First-principles data

amorphous GaZnO_x (Ga/Zn = 1/1), O atom (neighbours Ga at 1.90 Å (which has 4 O), Zn at 1.99 Å (4 O), Zn at 2.15 Å (5 O), Zn at 2.21 Å (4 O); 2.55 Å from the defect) at an O vacancy (charge 0; the missing O was bonded to 2 Ga and 1 Zn; nearest metals Zn at 1.5 Å, Ga at 1.6 Å, Ga at 2.5 Å, Zn at 3.0 Å and Ga at 3.3 Å) by r2SCAN ΔSCF (remark: not checked against measurements; a learned potential made the glass) -> O 1s core-level binding energy shift relative to the O average in the defect-free film 0.08 eV
Ta2Si [I4/mcm] by r2SCAN (remark: not checked against measurements) -> area-normalized bulk ballistic conductance G_bal/A along [001] at room temperature 0.518 ×10¹⁵ S/m²
bixbyite In2O3 [Ia-3], Ag on In's site, charge +1, spin 1/2, on the In site with 6 O at a mean 2.18 Å, about Ci symmetry, nucleus: In with 6 O at 2.12 to 2.26 Å, 3.37 Å from the atom with the most spin, mean of 2 alike by DD-PBE0 on HSE06 geometries -> N↑ − N↓ in the atom's Voronoi cell -0.002 electrons
splitting of surface-bound Si2H6 into 2 surface-bound SiH3 fragments on ruthenium(0001) with a pre-existing chlorine coverage of 5.9 atoms per nm², 1.02 nm² of surface per periodic cell by rev-vdW-DF2 (remark: the barrier may be too low, as DFT didn't follow the whole path) -> dTS(Si–Si) of the breaking bond 3.50 Å, magnitude of the TS imaginary frequency with the slab atoms held fixed 66 cm-1, q_ads(TS), net Bader charge 0.45 e, zero-point energy correction to the forward activation energy 0.00 eV
indium arsenide (InAs) [F-43m, cubic], shear plane (111), shear direction [11-2], constant isotropic confining pressure 4 GPa, all other stresses relaxed, stress and strain zeroed after pressurization by r2SCAN -> In-As bond length (most elongated bond of this type) under a shear strain of 0% 2.593 Å, In-As bond length (most elongated bond of this type) under a shear strain of 1.4% 2.595 Å, In-As bond length (most elongated bond of this type) under a shear strain of 3.5% 2.597 Å, In-As bond length (most elongated bond of this type) under a shear strain of 7% 2.601 Å, In-As bond length (most elongated bond of this type) under a shear strain of 10.5% 2.605 Å, In-As bond length (most elongated bond of this type) under a shear strain of 14% 2.609 Å
AlN(0001), with three F for every four top Al atoms, C atom (bonded to 2 H, O and C) of intact adsorbed EtOH, coverage 1.00 per nm² by r2SCAN ΔSCF on r2SCAN+rVV10 geometries (remark: not checked against measurements; the slab has an unscreened polarization field; a bond of the surface opens) -> C 1s binding energy shift relative to gas-phase C2H5OH (C bonded to 2 H, O and C) 0.29 eV, initial-state part of the C 1s shift (relative to C bonded to 2 H, O and C in gaseous EtOH) 1.44 eV, final-state (screening) part of the C 1s shift (relative to C bonded to 2 H, O and C in gaseous EtOH) -1.15 eV
bare TiN(100) surface, ordered monolayer of the carboxylic acid C12H25NO2 (R-COOH → RCOO* + ½ H2, R = 11-aminoundecyl), 4.48 molecules/nm², 2 per cell by r2SCAN+rVV10 on rev-vdW-DF2 geometries (remark: not checked against measurements) -> energy of reaction per attached molecule starting from the unfunctionalised substrate and the gas (negative if downhill) -3.50 eV, work function of the bare surface 2.78 eV
Ce-substituted Pca2₁ ZrO2, 6.25% of cation sites, uniform switching with polar-spacer interchange, (001) film, ε_biax = +3%, one quasirandom Zr30Ce2O64 cell by PBEsol (remark: not checked against measurements) -> polarisation switching barrier 5.5 meV per formula unit, energy difference between the reversed and initial states at fixed dopant positions 0.0 meV per formula unit, half of the polarisation reversal 2P_s along the c-axis 38.8 μC/cm²
SiH3N(CH3)2(ads) → N(CH3)2(ads) + SiH3(ads) on NbSi2(10-12) (Si termination, Cl precoverage 9.1 nm⁻²), 1.53 nm² of surface per periodic cell by rev-vdW-DF2 (remark: this method missed its lab check on clean surfaces' barriers; the layer has a lower arrangement that the search missed; the surface itself rearranges; the layer rearranges into a higher form than its reference, and a lower one may exist; the search may have missed a lower arrangement of the layer; may include a further rebuilding of the surface) -> Ea,app (from the gas-phase reactant) 0.68 eV
the reaction ScI2* → ScI* + I* on Sc/Si-terminated ScSi(010) (axes c < a < b) by optB88-vdW//rev-vdW-DF2 (remark: the same calculation in rev-vdW-DF2 missed its lab check) -> energy barrier for the surface reaction from the adsorbed initial state 0.92 eV
3C-SiC, silicon-site magnesium, total spin moment of 2 μB in the 0 charge state and 1 μB in the -1 charge state by DD-r2SCAN (remark: such values missed their lab check) -> E(q = 0, Req of q = -1) − E(q = 0, Req of q = 0) 0.34 eV, Huang–Rhys factor in charge state 0, starting from the geometry of charge state -1 4.9, accepting-mode phonon energy ħΩ for charge state 0, along the 0/-1 configuration coordinate 61 meV, E(q = -1, Req of q = 0) − E(q = -1, Req of q = -1) 0.36 eV, Huang–Rhys factor in charge state -1, starting from the geometry of charge state 0 4.8, accepting-mode phonon energy ħΩ for charge state -1, along the 0/-1 configuration coordinate 67 meV
S at the Σ5 (310)[001] symmetric tilt grain boundary in fcc Au, substituting for Au 0.2 Å from the boundary plane, one solute atom per 0.54 nm² by r2SCAN (remark: this method missed its lab check) -> impurity segregation energy with respect to the substitutional position in bulk Au (negative = attractive) -0.64 eV
corundum (Al2O3), zirconium–carbon complex (Zr_Al–C_O), charge +1, atom: C with 1 O at 1.71 Å, 3 Al at 1.97 to 2.03 Å and 1 Zr at 2.16 Å, part of the defect by r2SCAN -> ground-state Bader charge of C -1.52 e
bare Co(0001), N atom (bonded to 3 C, and to Co of the surface) of intact adsorbed NEt3, coverage 1.19 per nm² by PBEsol ΔSCF on r2SCAN+rVV10 geometries (remark: not checked against measurements; the hole is probably overscreened in this small cell) -> core-level N 1s binding-energy shift (relative to N bonded to 3 C in gaseous NEt3, after adding the adsorbate-free surface's work function) 0.49 eV
monoclinic HfO2 [P2_1/c, monoclinic], titanium–lutetium complex (Ti_Hf–Lu_Hf), charge -1, atom: Lu with 7 O at 2.14 to 2.33 Å, part of the defect by HSE06 ΔSCF on r2SCAN geometries (remark: such values missed their lab check, which had only other elements) -> Lu 4d BE shift referenced to the lutetium-on-hafnium defect with charge -1 0.17 eV
CF2 on a free-standing MoSe2 monolayer, not dissociated, surface concentration 0.66E14 cm-2 by r2SCAN+rVV10 (remark: not checked against measurements) -> adsorption energy E_ads (negative = exothermic) -0.19 eV
α-cristobalite SiO2(101) with 4.9 Q³ silanols/nm², Se atom (in C5H14OSbSeSi; bonded to Si and Sb) of the adsorbed product of the step O-Sb(OEt)2* + Se(SiMe3)2 → O-Sb(OEt)(Se(SiMe3))* + SiMe3(OEt) (earlier: Sb(OEt)3 binds at O-H and loses OEt as EtOH), adsorbate coverage of 0.61 per nm² by r2SCAN ΔSCF on r2SCAN+rVV10 geometries (remark: not checked against measurements; the product may have lower forms; less sure, as electrons probably drifted into a level that the hole pulls down) -> core-level Se 3d5/2 binding-energy shift (relative to Se bonded to 2 Si in gaseous Se(SiMe3)2) -0.02 eV, final-state (screening) part of the Se 3d5/2 shift (relative to Se bonded to 2 Si in gaseous Se(SiMe3)2) -0.85 eV
pristine Si0.5Ge0.5(100) with buckled dimers in a p(2×2) arrangement, surface Si atom (bonded to Si and 2 Ge, and to Cl of the adsorbate; 0.6 Å below the adsorbate-free surface's top heavy atom) beside intact adsorbed AlCl3, adsorbate coverage of 0.82 per nm² by r2SCAN ΔSCF on r2SCAN+rVV10 geometries (remark: its lab check passed, but had no case like this; one random arrangement of the alloy) -> Si 2p3/2 BE (vs. E_vac of the adsorbate-free surface, one-point calibration to experiment) 104.90 eV, Si 2p3/2 CLS relative to the substrate component 0.69 eV, initial-state Si 2p3/2 chemical shift referenced to the substrate signal 0.59 eV, Si 2p3/2 core-level shift from the substrate line (final-state part only) 0.10 eV
surface reaction Al(C2H5)(ads) + H(ads) → Al(ads) + C2H6(ads) on Al-terminated NiAl(100) by harmonic transition-state theory on rev-vdW-DF2 (remark: this method missed its lab check on barriers) -> log10 k_fwd (s⁻¹ per site, unit coverages) at 200 °C -5.8, log10 k_fwd (s⁻¹ per site, unit coverages) at 300 °C -2.6, log10 k_fwd (s⁻¹ per site, unit coverages) at 400 °C -0.3, base-10 logarithm of the per-site reverse rate constant in s⁻¹ at 300 °C and unit coverages 0.0
CH3CHNCH3 adsorbed on Co/Si-terminated CoSi2(110) by optB88-vdW//rev-vdW-DF2 (remark: the same calculation in rev-vdW-DF2 missed its lab check) -> E_ads (negative if bound) -1.74 eV, formation energy w.r.t. CH4(g) + NH3(g) + H2(g) 1.67 eV
intermetallic NbAl3 [I4/mmm, tetragonal], zinc diffusing by the vacancy mechanism, on the Al sublattice, in a pair with one Al vacancy by r2SCAN (remark: this method missed its lab check) -> extrinsic diffusion activation energy (fixed vacancy concentration) 1.29 eV
hafnium nitride (HfN) [Fm-3m, cubic], suspended (100)-oriented film, 1.13 nm in thickness,, 5-atomic-layer-thick film by PBEsol on rescaled r2SCAN geometries (remark: not checked against measurements) -> energy per atom relative to the bulk crystal at 0 K 0.216 eV per atom, excess energy per unit nominal surface area at 0 K 1.72 J/m²
aqueous [Ge(H3SiO4)2(OH)3]⁻ ion, trigonal bipyramidal, singlet, ligand bound by 2 O, protonated at O ×6; ligand, in any protonation state: silicate by ωB97M-V/SMD//B3LYP-D4 with no outer waters -> IAO charge on Ge 1.73 e, IAO fragment charge averaged over the H3SiO4 ligands -0.65 e, IAO group charge averaged over the hydroxide ligands -0.48 e, IAO charge on the most positive H 0.421 e
Mo [Im-3m, cubic], suspended (111)-oriented film, 1.18 nm in thickness,, 13 atomic layers thick, top surface covered by an ordered nitrogen overlayer at 5.8 atoms nm⁻², T = 300 K, current ∥ [1-21] by r2SCAN (remark: not checked against measurements) -> Sharvin conductance per width GSh/W at a Fermi-level offset of -0.2 eV 8.46 G₀/nm, Sharvin conductance per width GSh/W at a Fermi-level offset of -0.1 eV 7.94 G₀/nm, Sharvin conductance per width GSh/W at a Fermi-level offset of +0.1 eV 5.66 G₀/nm, Sharvin conductance per width GSh/W at a Fermi-level offset of +0.2 eV 5.65 G₀/nm